{"formula": "iridium", "sg": "Fm-3m", "case": "randomly placed interstitial O atoms, 5.8 for every 100 atomic sites of the perfect crystal", "xc": "r²SCAN on PBEsol geometries", "density of states at the Fermi level [states/(eV atom)]": 0.88}
{"formula": "uncovered Rh(111) surface", "case": "reaction C5H5* + H* → CpH (ligand's removal by adsorbed hydrogen; following CpH → C5H5* + H*), 0.99 nm² supercell", "xc": "transition-state theory on r²SCAN+rVV10", "remark": "not checked against measurements; r2SCAN+rVV10's magnetism here may be an artefact; the products lie above the transition state", "log10 of the rate constant of crossing the barrier in s⁻¹ (100 °C)": 0.0, "log10 of the rate constant of crossing the barrier in s⁻¹ (200 °C)": 2.8, "log10 of the rate constant of crossing the barrier in s⁻¹ (300 °C)": 4.6, "log10 of the rate constant of crossing the barrier in s⁻¹ (400 °C)": 5.9}
{"formula": "W(110) (bare) against a-Si3N4 terminated by NH2 at 4.3 per nm² and NH at 4.3 per nm²", "case": "initial uptake of MoCl5 with no inhibitor, precursor pressure of 10 Pa", "xc": "transition-state theory on rev-vdW-DF2//r²SCAN+rVV10 (no better than guessing on published processes)", "remark": "this method missed its lab check on sticking probabilities; first steps on ideal surfaces, not a film's selectivity; one patch of a glass that a learned potential made; the limits are for a further step that takes 1 s or no time; the slab has a lower form; this approach missed its lab check on selectivity; uptake on Si3N4 may be too high; uptake on W(110) may be too high", "lower limit of log10 of the uptake rate on W(110) over that on Si3N4 (550 °C)": 0.4, "upper limit of log10 of the uptake rate on W(110) over that on Si3N4 (550 °C)": 1.4}
{"formula": "dissociative electron attachment to gas-phase GaCl2(NH3) yielding Cl⁻ and GaCl(NH3)", "xc": "PBE0-D3(BJ)//ωB97X-D3(BJ)", "remark": "not checked against measurements", "thermochemical threshold energy at 0 K [eV]": -0.90}
{"formula": "silicon", "sg": "Fd-3m", "case": "B on Si's site at the coherent twin boundary on (111), defect charge of -1", "xc": "r²SCAN (VASP)", "Bader charge of B (on the site nearest the fault plane) [e]": -1.2, "shortest B-Si distance (on the site nearest the fault plane) [Å]": 2.083, "displacement of B off its site (on the site nearest the fault plane) [Å]": 0.00, "Bader charge of B (far from the fault) [e]": -1.2, "shortest B-Si distance (far from the fault) [Å]": 2.084, "displacement of B off its site (far from the fault) [Å]": 0.00}
{"formula": "aqueous cleavage of the In-O bond of [In(OH)3-OSi(OH)3]⁻ (a cluster model of a silicate of In) by HF with H3O⁺", "case": "explicit solvation by 3 extra waters, 1 molar etchant in preassociated form, bond from metal to entering group formed first", "xc": "r²SCAN-D4/SMD//B3LYP-D4", "remark": "this method missed its lab check; includes the metal's uptake of water; the metal may hold too few waters; forms with a further bridge, which can be much lower, were left out", "Gibbs energy of the product complex relative to the separated reactants (25 °C) [kJ/mol]": -87.3}
{"formula": "substitutional Cu at a site 1.4 Å below the Mo(100) surface", "xc": "rev-vdW-DF2", "height of Cu above the clean surface's top atoms [Å]": -1.39, "displacement of Cu from the lattice site [Å]": 0.11, "distance from Cu to the nearest Mo [Å]": 2.71, "Bader charge of Cu [e]": -0.34, "largest displacement of a host atom [Å]": 0.32}
{"formula": "missing O atom with 2 F atoms added, near the boundary of amorphous SiO2 on amorphous InGaZnO4", "case": "1.3 Å from interface 1 on the amorphous InGaZnO4 side", "xc": "r²SCAN", "remark": "one site in one model; a lower structure may be missing; not checked against measurements", "binding energy (positive if bound) relative to 2 free F atoms (Fermi level at the VBM of amorphous InGaZnO4) [eV]": 6.01, "binding energy (positive if bound) relative to 2 free F atoms (Fermi level at mid-gap of amorphous InGaZnO4) [eV]": 7.52, "binding energy (positive if bound) relative to 2 free F atoms (Fermi level at the CBM of amorphous InGaZnO4) [eV]": 9.03}
{"formula": "InGaZnO4", "sg": "P2/m", "case": "Al on Zn's site next to interstitial O, Ga and Zn ordered in rows, charge +1, C1 symmetry, local vibrational mode: the highest of 4, mainly a stretch of O-O", "xc": "r²SCAN", "remark": "its lab check passed, but had no case like this", "isotope shift of the harmonic wavenumber (¹⁸O in place of ¹⁶O at the defect's O) [cm-1]": -27.5, "isotope shift of the harmonic wavenumber (¹⁸O in place of ¹⁶O at an O 1.45 Å from the defect's O) [cm-1]": -24.7}
{"formula": "gas-phase dissociation Ga(O)Me → GaMe + O", "xc": "r²SCAN-D4//ωB97X-D3(BJ)", "remark": "not checked against measurements", "bond dissociation energy at 0 K [eV]": 4.59}
{"formula": "amorphous SiO2 with 4.1×10¹⁴ OH/cm²", "case": "reaction O-[C4H12NSi]* + Hf(MeCp)2Me(OMe) → O-Hf(MeCp)2(OMe)* + [C4H12NSi]Me (Hf(MeCp)2Me(OMe) = methoxo(methyl)bis(methylcyclopentadienyl)hafnium) at a full inhibitor layer of bis(dimethylamino)dimethylsilane (bound by SiMe2(NMe2)2 + H* → SiC4H12N* + C2H7N; 2.1 per nm²), at a gas pressure of 10 Pa, in a 1.45 nm² simulation cell", "xc": "transition-state theory on HSE06-D3(BJ)//r²SCAN+rVV10", "remark": "not checked against measurements; a higher saddle may lie on the way; an unconfirmed saddle; one patch of a glass that a learned potential made; the slab has a lower form; with estimated vibrations", "log10 of the net rate per site in s⁻¹, ignoring competing reactions (150 °C)": -26.9, "log10 of the net rate per site in s⁻¹, ignoring competing reactions (250 °C)": -22.2, "log10 of the net rate per site in s⁻¹, ignoring competing reactions (350 °C)": -18.9}
{"formula": "antiferrodistortive strontium titanate", "case": "vacancy–vacancy complex (V_O–V_Ti), charge -2, on the O site with 2 Ti at 1.96 Å and 4 Sr at 2.67 to 2.85 Å, atom: O with 1 Ti at 1.78 Å and 4 Sr at 2.57 to 2.74 Å, 2.1 Å from the defect", "xc": "PBEsol ΔSCF on r²SCAN geometries", "remark": "such values missed their lab check", "core-level O 1s binding-energy shift (relative to the same site in the perfect crystal) [eV]": -0.45, "core-level O 1s binding-energy shift (relative to the mean over O's sites in the perfect crystal) [eV]": -0.44}
{"formula": "near-interface V_O at Si(001)/SiO2, interface model 3", "case": "at a depth of 5.6 Å in amorphous SiO2 from interface 1, 2-fold coordinated by Si", "xc": "TASK", "remark": "one site in one model; shallow levels aren't counted", "stable charge across the gap of Si [e]": 0.00}
{"formula": "aqueous cleavage of the Si-O bond of SiH-O at a corner of the cage Si4O6, whose other corners bear H (a cluster model of hydrogen silsesquioxane) by F⁻", "case": "3 additional explicit water molecules, 1 M etchant, associative mechanism", "xc": "ωB97M-V/SMD//B3LYP-D4", "remark": "this method missed its lab check; no saddle was found, so a constrained structure stands in for it", "electronic energy of the first transition state relative to the separated reactants (Si-F forms) [kJ/mol]": -24.3}
{"formula": "clean (0001) surface of ruthenium", "case": "reaction MoO2Cl2 → MoO2Cl* + Cl* at a full inhibitor layer of pyridine (bound by pyridine → pyridine*; 2.5 per nm²), at a gas pressure of 10 Pa, in a 1.57 nm² simulation cell", "xc": "transition-state theory on r²SCAN+rVV10", "remark": "not checked against measurements; a lower path may exist; from a constrained structure, not a true saddle; the inhibitors move aside, over an unknown barrier; the top may be a constrained point on the way into the layer; with estimated vibrations", "Arrhenius activation energy of the reaction from the adsorbed state (400 °C) [eV]": 1.72, "log10 of the prefactor of the reaction from the adsorbed state in s⁻¹ (400 °C)": 13.1, "log10 of the rate constant of the reaction from the adsorbed state in s⁻¹ (400 °C)": 0.2, "log10 of the reverse rate constant in s⁻¹ (400 °C)": -5.0, "log10 of the reaction probability per collision (400 °C)": -0.2}
{"formula": "a free-standing (100) film of 8 cation layers cut from θ (C2/m) Al2O3", "case": "indexed on a 11.8 × 2.9 × 5.6 Å cell, bare", "xc": "one-shot HSE06 on r²SCAN+rVV10 orbitals and geometries", "remark": "not checked against measurements", "surface energy (mean of both faces) [J/m2]": 0.68, "energy relative to the bulk α (corundum, R-3c) phase [meV per cation]": 131.0, "energy of the crystal that it was cut from relative to the bulk α (corundum, R-3c) phase [meV per cation]": 45.1}